Calculations on the (11-20) surface of CuPt-ordered InGaSb2 (R3m) (8.9 Å film) with PBE yield a CBM depth below vacuum of 3.89 eV.
With PBE, we obtain for the (11-20) surface plane of ordered Mg0.25Cd0.5Zn0.25S (P3m1) (slab thickness = 10.0 Å) a CBM depth below vacuum of 3.85 eV.